Computed values

1. AgInCuSn intermetallic [Pm, #6], at 6 GPa: GGA-PBE average DOS within approximately ±0.2 eV of the Fermi level 0.327 states/eV per atom
2. ThSbTe [P4/nmm], +0.5% biaxial strain in the (001) plane: GGA-PBEsol average DOS within approximately ±0.2 eV of the Fermi level 0.481 states/eV per atom, strain energy 0.682 meV atom⁻¹, half-trace of the in-plane stress tensor (compression negative) 0.720 GPa
3. LaNiGa2 [Cmmm]: r²SCAN average DOS within approximately ±0.2 eV of the Fermi level 0.648 states/eV per atom
4. TiCoCuAl [P4mm]: PW91 average DOS within approximately ±0.2 eV of the Fermi level 0.707 states/eV per atom, average Fermi velocity 2.985 10⁵ m/s
5. ZrTiN2 [R-3m]: SCAN average DOS within approximately ±0.2 eV of the Fermi level 0.394 states/eV per atom, average Fermi velocity 6.815 10⁵ m/s
6. L10 FeNi [P4/mmm, #123], at 1.5 GPa: GGA-PBEsol average DOS within approximately ±0.2 eV of the Fermi level 0.629 states/eV per atom, average Fermi velocity 4.511 10⁵ m/s, DOS spin polarization near E_F -29.27 %, highest spin magnetic moment among all atomic sites 2.554 μB; vs measured: Fe0.5Ni0.5 (alloy, Fm-3m) at ambient pressure: ordered moment 2.54 μB (single crystal, for Fe, 300 K, disordered, neutron scattering)
7. Hf₃InN₄ (hafnium indium nitride) [Pm-3m, #221]: GGA-PBEsol average DOS within approximately ±0.2 eV of the Fermi level 0.310 states/eV per atom
8. tetragonal caesium superoxide [I4/mmm, #139]: r²SCAN average DOS within approximately ±0.2 eV of the Fermi level 2.310 states/eV per atom, average Fermi velocity 0.926 10⁵ m/s
9. Pd₃GaBiS₂ (palladium gallium bismuth sulfide) [R-3m, #166]: GGA-PBE average DOS within approximately ±0.2 eV of the Fermi level 0.426 states/eV per atom
10. Sn2AsBr [Amm2], -1.5% uniaxial strain along [100]: LDA (remark: doubtful) average DOS within approximately ±0.2 eV of the Fermi level 0.179 states/eV per atom
11. NbWS₃Se [P3m1, #156], under biaxial strain of +1.2% in the (0001) plane: GFN1-xTB (tight binding) (remark: doubtful: the average over energy may be far from the value at the Fermi level itself, and can even change the other way) average DOS within approximately ±0.2 eV of the Fermi level 0.790 states/eV per atom
12. LaRe₂SiC [Cmcm, #63]: r2SCAN+rVV10 average DOS within approximately ±0.2 eV of the Fermi level 0.470 states/eV per atom
13. Al2Ti [Immm], on the lattice of Al2Cu: LDA average DOS within approximately ±0.2 eV of the Fermi level 1.237 states/eV per atom, average Fermi velocity 2.643 10⁵ m/s
14. NbW₂GeSi₅ [Cm, #8]: GGA-PBE average DOS within approximately ±0.2 eV of the Fermi level 0.262 states/eV per atom
15. K₅NBr₂ [P4/mmm, #123], at 0.5 GPa: PBE+D3 (remark: doubtful) average DOS within approximately ±0.2 eV of the Fermi level 0.176 states/eV per atom
16. La₂PdNiSi₄ (lanthanum palladium nickel silicide) [Amm2, #38]: GGA-PBE average DOS within approximately ±0.2 eV of the Fermi level 0.419 states/eV per atom
17. TiSi [Cmmm], +3% biaxial strain in the (001) plane, other dimensions held: GGA-PBE average DOS within approximately ±0.2 eV of the Fermi level 0.643 states/eV per atom, strain energy 17.93 meV atom⁻¹, half-trace of the in-plane stress tensor (compression negative) 7.346 GPa
18. Ti6GaPb [P-6m2], +2% uniaxial strain along [11-20]: GGA-PBE (remark: doubtful) average DOS within approximately ±0.2 eV of the Fermi level 0.932 states/eV per atom
19. Heusler Co2MnGa [Fm-3m]: MS2 average DOS within approximately ±0.2 eV of the Fermi level 0.432 states/eV per atom, average Fermi velocity 2.822 10⁵ m/s, DOS spin polarization near E_F 82.77 %, highest spin magnetic moment among all atomic sites 2.526 μB; vs measured: ordered moment 3 μB (L21, for Mn)
20. ZrTi₂VSi₄ (zirconium titanium vanadium silicide) [Pmm2, #25], at 8 GPa: LDA average DOS within approximately ±0.2 eV of the Fermi level 0.548 states/eV per atom
21. HfMoSeTe₃ [P3m1, #156]: LDA average DOS within approximately ±0.2 eV of the Fermi level 0.318 states/eV per atom
22. LiAg₃ intermetallic [Pm-3m, #221]: r2SCAN+D3(BJ)-ATM (remark: doubtful) average DOS within approximately ±0.2 eV of the Fermi level 0.321 states/eV per atom, average Fermi velocity 10.09 10⁵ m/s
23. Fe₂Co₅ intermetallic [I4/mmm, #139], under biaxial strain of -1% in the (001) plane: r²SCAN average DOS within approximately ±0.2 eV of the Fermi level 0.778 states/eV per atom, DOS spin polarization near E_F -65.19 %, highest spin magnetic moment among all atomic sites 2.853 μB
24. Ta₃Ge₂Si₄ [C2, #5], -1% axial strain in the [100] direction: GGA-PBEsol average DOS within approximately ±0.2 eV of the Fermi level 0.383 states/eV per atom